Within PET-MAD-S 1.6 (machine-learned potential), the gallium indium selenide GaInSe2 (R3m) is found to have an elastic stiffness coefficient c44 of 11.25 GPa, a VRH Poisson's ratio of 0.262, a longitudinal sound speed in the polycrystalline material of 2.964 km s⁻¹, a transverse sound velocity vt of the polycrystalline aggregate of 1.683 km s⁻¹ and a θD from the mean sound velocity of 189.6 K.
Within PET-OMAD-S (machine-learned potential), the cesium indium sulfide CsInS2 (R-3m) is found to have an elastic stiffness coefficient c44 of 21.80 GPa, a VRH Poisson's ratio of 0.304, a longitudinal sound speed in the polycrystalline material of 3.870 km s⁻¹, a transverse sound velocity vt of the polycrystalline aggregate of 2.053 km s⁻¹ and a θD from the mean sound velocity of 230.1 K.
InGa4P2Bi3 (R3m) was studied in PET-MAD-S 1.6 (machine-learned potential), where its elastic stiffness coefficient c44 equals 26.50 GPa, its VRH Poisson's ratio equals 0.262, its longitudinal sound speed in the polycrystalline material equals 3.698 km s⁻¹, its transverse sound velocity vt of the polycrystalline aggregate equals 2.102 km s⁻¹ and its θD from the mean sound velocity equals 228.3 K.
Within PET-MAD-S 1.6+D3(BJ) (machine-learned potential), Mg3SeTe2 (I-4m2) is found to have an elastic stiffness coefficient c44 of 21.33 GPa, a VRH Poisson's ratio of 0.336, a longitudinal sound speed in the polycrystalline material of 4.037 km s⁻¹, a transverse sound velocity vt of the polycrystalline aggregate of 2.006 km s⁻¹ and a θD from the mean sound velocity of 214.4 K.
Within r2SCAN, CmPd2 (Fd-3m) (remark: not the ground state) is found to have an elastic stiffness coefficient c44 of 56.40 GPa, a largest single-site spin moment (m_max) of 6.924 μB, a VRH Poisson's ratio of 0.352, a longitudinal sound speed in the polycrystalline material of 3.706 km s⁻¹, a transverse sound velocity vt of the polycrystalline aggregate of 1.770 km s⁻¹ and a θD from the mean sound velocity of 221.9 K.
Within SevenNet-l3i5 (machine-learned potential), the silver platinum gallium germanide Ag4Pt2GaGe (P-6m2) is found to have an elastic stiffness coefficient c44 of 26.33 GPa, a VRH Poisson's ratio of 0.398, a longitudinal sound speed in the polycrystalline material of 3.516 km s⁻¹, a transverse sound velocity vt of the polycrystalline aggregate of 1.448 km s⁻¹ and a θD from the mean sound velocity of 186.3 K.
Within PET-OMat-S (machine-learned potential), CaAgAl4Ge2 (R-3m) is found to have an elastic stiffness coefficient c44 of 32.80 GPa, a VRH Poisson's ratio of 0.290, a longitudinal sound speed in the polycrystalline material of 5.038 km s⁻¹, a transverse sound velocity vt of the polycrystalline aggregate of 2.741 km s⁻¹ and a θD from the mean sound velocity of 331.1 K.
Within PBEsol, intermetallic Mg4PtCu (I422) is found to have an elastic stiffness coefficient c44 of 35.07 GPa, an isotropically averaged Drude plasma energy of 6.032 eV, an ωp (basal plane) of 6.501 eV, a c-axis Drude plasma frequency of 4.963 eV, a direction-averaged ρλ of 12.30 10⁻¹⁶ Ω m² and a ρ0λ within the basal plane of 10.81 10⁻¹⁶ Ω m².
Within PET-OMat-S (machine-learned potential), the mercury magnesium zinc selenide Hg3Mg3ZnSe7 (R3) is found to have an elastic stiffness coefficient c44 of 14.20 GPa, a maximum zone-centre vibrational frequency of the computational cell of 271.0 1/cm, an alloy formation enthalpy from the R3 parent compounds Hg3Zn4Se7 and Hg3Mg4Se7 of 1.550 meV per atom, a VRH Poisson's ratio of 0.335, a longitudinal sound speed in the polycrystalline material of 3.488 km s⁻¹ and a transverse sound velocity vt of the polycrystalline aggregate of 1.736 km s⁻¹.
Within PET-MAD-S 1.6 (machine-learned potential), the tungsten vanadium nitride WVN2 (P-6) is found to have an elastic stiffness coefficient c44 of 156.8 GPa, a VRH Poisson's ratio of 0.263, a longitudinal sound speed in the polycrystalline material of 6.897 km s⁻¹, a transverse sound velocity vt of the polycrystalline aggregate of 3.913 km s⁻¹ and a θD from the mean sound velocity of 614.1 K.
GaAl2P2As (I-4m2) was studied in GFN1-xTB (tight binding), where its elastic stiffness coefficient c44 equals 45.04 GPa, its VRH Poisson's ratio equals 0.282, its Vickers hardness HV from an empirical formula equals 5.247 GPa, its longitudinal sound speed in the polycrystalline material equals 5.883 km s⁻¹, its transverse sound velocity vt of the polycrystalline aggregate equals 3.240 km s⁻¹ and its θD from the mean sound velocity equals 384.9 K.
Within PET-OMat-S (machine-learned potential), the iridium boride Ir2B3 (P63/mmc) is found to have an elastic stiffness coefficient c44 of 110.0 GPa, a VRH Poisson's ratio of 0.376, a longitudinal sound speed in the polycrystalline material of 5.230 km s⁻¹, a transverse sound velocity vt of the polycrystalline aggregate of 2.334 km s⁻¹ and a θD from the mean sound velocity of 362.4 K.
Within PET-OMat-S (machine-learned potential), intermetallic Sc4NiIr3 (I4/mmm) is found to have an elastic stiffness coefficient c44 of 70.92 GPa, a VRH Poisson's ratio of 0.324, a longitudinal sound speed in the polycrystalline material of 4.679 km s⁻¹, a transverse sound velocity vt of the polycrystalline aggregate of 2.387 km s⁻¹ and a θD from the mean sound velocity of 311.7 K.
Within MACE-MPA-0 (machine-learned potential), Al5As3P2 (R3m) is found to have an elastic stiffness coefficient c44 of 33.74 GPa, a VRH Poisson's ratio of 0.313, a Vickers hardness HV from an empirical formula of 5.726 GPa, a longitudinal sound speed in the polycrystalline material of 6.654 km s⁻¹, a transverse sound velocity vt of the polycrystalline aggregate of 3.470 km s⁻¹ and a θD from the mean sound velocity of 411.1 K.
Al4NP2Sb (P3m1) was studied in PET-OMat-S (machine-learned potential), where its elastic stiffness coefficient c44 equals 30.79 GPa, its VRH Poisson's ratio equals 0.358, its Vickers hardness HV from an empirical formula equals 3.688 GPa, its longitudinal sound speed in the polycrystalline material equals 5.894 km s⁻¹, its transverse sound velocity vt of the polycrystalline aggregate equals 2.769 km s⁻¹ and its θD from the mean sound velocity equals 342.4 K.
Within MACE-MPA-0 (machine-learned potential), intermetallic SrPd2Ga (R-3m) is found to have an elastic stiffness coefficient c44 of 15.76 GPa, a VRH Poisson's ratio of 0.306, a longitudinal sound speed in the polycrystalline material of 3.420 km s⁻¹, a transverse sound velocity vt of the polycrystalline aggregate of 1.808 km s⁻¹ and a θD from the mean sound velocity of 213.1 K.
intermetallic YPtAu2 (I4/mmm) was studied in MACE-MPA-0 (machine-learned potential), where its elastic stiffness coefficient c44 equals 50.50 GPa, its VRH Poisson's ratio equals 0.353, its longitudinal sound speed in the polycrystalline material equals 3.511 km s⁻¹, its transverse sound velocity vt of the polycrystalline aggregate equals 1.673 km s⁻¹ and its θD from the mean sound velocity equals 209.5 K.
intermetallic SrMgAg2Zn2 (P-3m1) was studied in PET-OMat-S (machine-learned potential), where its elastic stiffness coefficient c44 equals 15.87 GPa, its VRH Poisson's ratio equals 0.308, its longitudinal sound speed in the polycrystalline material equals 3.529 km s⁻¹, its transverse sound velocity vt of the polycrystalline aggregate equals 1.859 km s⁻¹ and its θD from the mean sound velocity equals 219.9 K.
the zirconium niobium vanadium germanide Zr3NbV4Ge4 (I4mm) was studied in PET-MAD-S 1.6 (machine-learned potential), where its elastic stiffness coefficient c44 equals 80.47 GPa, its VRH Poisson's ratio equals 0.330, its longitudinal sound speed in the polycrystalline material equals 5.481 km s⁻¹, its transverse sound velocity vt of the polycrystalline aggregate equals 2.759 km s⁻¹ and its θD from the mean sound velocity equals 361.9 K.
Within PET-OMat-S (machine-learned potential), intermetallic Ta3IrGa5 (P-62m) is found to have an elastic stiffness coefficient c44 of 63.88 GPa, a VRH Poisson's ratio of 0.399, a longitudinal sound speed in the polycrystalline material of 4.036 km s⁻¹, a transverse sound velocity vt of the polycrystalline aggregate of 1.653 km s⁻¹ and a θD from the mean sound velocity of 220.0 K.
Within PET-OMAD-S (machine-learned potential), CdPbTe2 (R-3m) is found to have an elastic stiffness coefficient c44 of 25.13 GPa, a VRH Poisson's ratio of 0.296, a longitudinal sound speed in the polycrystalline material of 3.024 km s⁻¹, a transverse sound velocity vt of the polycrystalline aggregate of 1.628 km s⁻¹ and a θD from the mean sound velocity of 174.3 K.
RbCsH2I4 (I422) was studied in PET-MAD-S 1.6 (machine-learned potential), where its elastic stiffness coefficient c44 equals 4.91 GPa, its VRH Poisson's ratio equals 0.256, its longitudinal sound speed in the polycrystalline material equals 2.086 km s⁻¹, its transverse sound velocity vt of the polycrystalline aggregate equals 1.195 km s⁻¹ and its θD from the mean sound velocity equals 115.5 K.
Within PET-MAD-S 1.6+D3(BJ) (machine-learned potential), ZnMoN2 (P63/mmc) is found to have an elastic stiffness coefficient c44 of 79.47 GPa, a VRH Poisson's ratio of 0.297, a longitudinal sound speed in the polycrystalline material of 7.563 km s⁻¹, a transverse sound velocity vt of the polycrystalline aggregate of 4.066 km s⁻¹ and a θD from the mean sound velocity of 635.5 K.
Within MACE-MPA-0 (machine-learned potential), Ti4WCu3 (P4/mmm) is found to have an elastic stiffness coefficient c44 of 66.65 GPa, a VRH Poisson's ratio of 0.336, a longitudinal sound speed in the polycrystalline material of 4.864 km s⁻¹, a transverse sound velocity vt of the polycrystalline aggregate of 2.416 km s⁻¹ and a θD from the mean sound velocity of 327.4 K.